Computed values

ZrSc3 (Pm-3m); DFT-LDA; calculated VBM–CBM gap 0.0 eV